DFT results

Formula	Symmetry	System	Functional	Result	observed
PtCo4Mn5	P4/mmm, tetragonal	-	GGA-PBEsol	calculated density 9.939 g/cm^3; mean distance to the closest neighbouring atom 2.465 angstrom; lattice parameter a 2.852 angstrom; c-axis lattice parameter 14.49 angstrom; mean distance between the platinum site and the 8 closest atoms 2.634 angstrom	-
MgSnN2	P3m1	-	GGA-PBEsol	calculated density 5.032 g/cm^3; mean distance to the closest neighbouring atom 2.051 angstrom; lattice parameter a 3.426 angstrom; c-axis lattice parameter 5.553 angstrom; mean distance between the Sn site and its first-shell neighbors 1.999 angstrom	-
PbCaF4	P4/nmm, tetragonal	-	PBE+D3(BJ)	calculated density 5.660 g/cm^3; mean distance to the closest neighbouring atom 2.295 angstrom; lattice parameter a 4.448 angstrom; c-axis lattice parameter 9.587 angstrom; mean distance between the calcium site and the 4 closest atoms 2.367 angstrom	-
InGa2AlSe6	R3	-	GGA-PBEsol	calculated density 5.697 g/cm^3; mean distance to the closest neighbouring atom 2.540 angstrom; lattice parameter a 6.561 angstrom; c-axis lattice parameter 17.71 angstrom; mean distance between the Se site and its first-shell neighbors 2.600 angstrom	-
potassium chlorostannate	Fm-3m, cubic	+1.2% uniaxial strain along [110]	LDA	calculated density 3.038 g/cm^3; mean distance to the closest neighbouring atom 2.634 angstrom; shortest Cl–neighbor distance in the first coordination shell 2.412 angstrom; maximum first-shell Cl–neighbour separation r_max 2.418 angstrom; average transverse strain -0.342 %	unstrained K2SnCl6 (cubic, Fm-3m): density 2.71 g/cm³
PbSi3C2Ge2	P3m1	-	r²SCAN	calculated density 5.732 g/cm^3; mean distance to the closest neighbouring atom 2.149 angstrom; lattice parameter a 3.190 angstrom; c-axis lattice parameter 15.15 angstrom; mean distance between the Pb site and its first-shell neighbors 2.449 angstrom	-
Ru2Ge3	I4/mmm, tetragonal	-	GGA-PBE	calculated density 9.359 g/cm^3; mean distance to the closest neighbouring atom 2.619 angstrom; lattice parameter a 3.228 angstrom; c-axis lattice parameter 14.31 angstrom; mean distance between the germanium site and the 14 closest atoms 2.870 angstrom	Ru2Ge3 (orthorhombic, Pbcn): density 9.23 g/cm³
CSiO4	P2_1, monoclinic	-	GGA-PBE	calculated density 2.783 g/cm^3; mean distance to the closest neighbouring atom 1.459 angstrom; lattice parameter a 4.522 angstrom; unit-cell edge length b 4.374 angstrom; c-axis lattice parameter 6.281 angstrom; conventional unit-cell parameter β 90.18 °	-
LaBiAl2O6	I-42m	-	r²SCAN	calculated density 7.656 g/cm^3; mean distance to the closest neighbouring atom 2.021 angstrom; lattice parameter a 5.325 angstrom; c-axis lattice parameter 7.617 angstrom; mean distance between the bismuth site and the 4 closest atoms 2.463 angstrom	-
In2SbAs	P3m1, trigonal	-	GGA-PBE	calculated density 5.361 g/cm^3; mean distance to the closest neighbouring atom 2.745 angstrom; lattice parameter a 4.528 angstrom; c-axis lattice parameter 14.87 angstrom; mean distance between the antimony site and the 4 closest atoms 2.834 angstrom	-
Re2SeTe3	P3m1, trigonal	-	rev-vdW-DF2	calculated density 9.445 g/cm^3; mean distance to the closest neighbouring atom 2.648 angstrom; lattice parameter a 3.585 angstrom; c-axis lattice parameter 13.18 angstrom; mean distance between the rhenium site and the 6 closest atoms 2.662 angstrom	-
Hf2SnC MAX phase	P63/mmc	-	GGA-PBE	calculated density 11.54 g/cm^3; mean distance to the closest neighbouring atom 2.485 angstrom; lattice parameter a 3.341 angstrom; c-axis lattice parameter 14.52 angstrom; mean distance between the tin site and the 12 closest atoms 3.210 angstrom	density 11.8 g/cm³, a = 3.32, c = 14.38 Å (MAX phase)
MgVOs2C4	P4mm	-	GGA-PBE	calculated density 8.812 g/cm^3; mean distance to the closest neighbouring atom 1.731 angstrom; lattice parameter a 3.635 angstrom; c-axis lattice parameter 7.183 angstrom; mean distance between the V site and its first-shell neighbors 1.768 angstrom	-
Co3Cu5	Im-3m, cubic	-	GGA-PBEsol	calculated density 9.345 g/cm^3; mean distance to the closest neighbouring atom 2.425 angstrom; lattice parameter a 5.601 angstrom; mean distance between the copper site and the 8 closest atoms 2.425 angstrom	-
Ni4GeSi3	R3, rhombohedral	-	LDA	calculated density 7.198 g/cm^3; mean distance to the closest neighbouring atom 2.345 angstrom; lattice parameter a 6.319 angstrom; c-axis lattice parameter 7.838 angstrom; mean distance between the nickel site and the 13 closest atoms 2.570 angstrom	-
HfZrTi2Se8	Pm	-	GGA-PBEsol	calculated density 6.538 g/cm^3; mean distance to the closest neighbouring atom 2.603 angstrom; lattice parameter a 6.766 angstrom; unit-cell edge length b 3.782 angstrom; c-axis lattice parameter 10.42 angstrom; conventional unit-cell parameter β 108.2 °	-